Simulation summary

HSE06 hybrid DFT gives Cs2BeO2 (P21/c) a volume of 23.3 Å³ per atom.